Computed values

| compound | case | method | remark | molecular adsorption energy (negative if bound) [eV] |
|---|---|---|---|---|
| dried amorphous SiO₂ with 1.4 × 10¹⁴ free OH/cm² and strained, exposed surface Si | Ge2H6 adsorbed, 1.45 nm² periodic slab model | HSE06-D3(BJ)//r2SCAN+rVV10 | not checked against measurements; one patch of a glass that a learned potential made; the slab has a lower form | -0.69 |